First-principles data

Within WC, Sr<sub>3</sub>As<sub>4</sub> (space group Fdd2, #43) (constrained to the Sr<sub>3</sub>P<sub>4</sub> lattice) is found to have a conduction-band effective mass of 0.29 mₑ.